Computed values

## amorphous InGaZnO<sub>4</sub>, H atom (neighbours Zn at 1.63 Å (which has 3 O), Zn at 1.68 Å (4 O); nearest O at 2.54 and 2.59 Å) at interstitial H (charge -1; as H on metal; nearest metals Zn at 1.6 Å, Zn at 1.7 Å, In at 3.2 Å, In at 3.2 Å and Ga at 3.3 Å)
HSE06 on r2SCAN geometries results
remark: such values missed their lab check, which had only other elements; a learned potential made the glass; usually not the lowest form at this charge
²H QCC (C_Q): 0.073 MHz
quadrupolar asymmetry parameter η<sub>Q</sub>: 0.34